First-principles data

Calculations on an In atom (neighbours O at 2.07, 2.12, 2.19, 2.23 and 2.35 Å; H at 1.91 Å; nearest metal Zn at 2.96 Å; 1.91 Å from the defect) at interstitial H (charge 0; as H on metal; nearest metals Zn at 1.7 Å, In at 1.9 Å, Ga at 2.8 Å, Zn at 2.8 Å and In at 2.9 Å) in a-InGaZnO4 with HSE06 on r2SCAN geometries (remark: a learned potential made the glass; the structure isn't a minimum in HSE06; this method's Ga and In couplings were 30 to 70% too small in two measured radicals; the isotropic part lacks core polarization; this form is never the stable one in HSE06) yield an isotropic hyperfine constant A_iso of ¹¹⁵In of -144 MHz, a principal ¹¹⁵In hyperfine coupling constant of least magnitude of -93.0 MHz, a ¹¹⁵In hyperfine interaction along the principal axis of second-strongest coupling of -164 MHz and a largest-magnitude principal value of the ¹¹⁵In hyperfine tensor of -173 MHz.
Calculations on an In atom (neighbours O at 2.14, 2.16, 2.18, 2.30, 2.39 and 2.54 Å; nearest metal In at 3.04 Å; 4.88 Å from the defect) at an O vacancy (charge +1; the missing O was bonded to 3 In and 1 Ga; nearest metals In at 2.0 Å, In at 2.2 Å, In at 2.3 Å, Ga at 2.9 Å and Zn at 3.2 Å) in non-crystalline In–Ga–Zn oxide with [In]:[Ga]:[Zn] = 3:1:2 with LAK on r2SCAN geometries (remark: not checked against measurements; a learned potential made the glass; the isotropic part lacks core polarization; this form is never the stable one in HSE06) yield an isotropic hyperfine constant A_iso of ¹¹⁵In of 42.5 MHz, a principal ¹¹⁵In hyperfine coupling constant of least magnitude of 42.1 MHz, a ¹¹⁵In hyperfine interaction along the principal axis of second-strongest coupling of 42.7 MHz and a largest-magnitude principal value of the ¹¹⁵In hyperfine tensor of 42.7 MHz.
With DFT-r2SCAN, we obtain for an In atom (neighbours O at 2.11, 2.13, 2.16 and 2.18 Å; nearest metal Zn at 3.03 Å; 5.76 Å from the defect) at an O vacancy (charge +1; the missing O was bonded to 2 In, 1 Ga and 1 Zn; nearest metals In at 2.4 Å, In at 2.4 Å, Zn at 2.5 Å, Ga at 2.7 Å and Ga at 3.2 Å) in non-crystalline In–Ga–Zn oxide with [In]:[Ga]:[Zn] = 2:1:3 (remark: not checked against measurements; a learned potential made the glass; it may ionize in a larger cell; this method's Ga and In couplings were 30 to 70% too small in two measured radicals; the isotropic part lacks core polarization; this form is never the stable one in HSE06) an isotropic hyperfine constant A_iso of ¹¹⁵In of 1640 MHz, a principal ¹¹⁵In hyperfine coupling constant of least magnitude of 1588 MHz, a ¹¹⁵In hyperfine interaction along the principal axis of second-strongest coupling of 1593 MHz and a largest-magnitude principal value of the ¹¹⁵In hyperfine tensor of 1740 MHz.
With LAK on r2SCAN geometries, we obtain for an In atom (neighbours O at 2.03, 2.04, 2.14, 2.26 and 2.33 Å; nearest metal Zn at 2.93 Å; 2.46 Å from the defect) at an O vacancy holding one H (charge 0; as H on metal; the missing O was bonded to 3 In and 1 Zn; nearest metals Zn at 1.9 Å, In at 2.5 Å, Zn at 2.6 Å, In at 2.6 Å and In at 2.8 Å) in amorphous In-Ga-Zn oxide (In:Ga:Zn = 5:1:6) (remark: not checked against measurements; a learned potential made the glass; the structure isn't a minimum in HSE06; it may ionize in a larger cell; the isotropic part lacks core polarization; this form is never the stable one in HSE06) an isotropic hyperfine constant A_iso of ¹¹⁵In of 197 MHz, a principal ¹¹⁵In hyperfine coupling constant of least magnitude of 193 MHz, a ¹¹⁵In hyperfine interaction along the principal axis of second-strongest coupling of 194 MHz and a largest-magnitude principal value of the ¹¹⁵In hyperfine tensor of 205 MHz.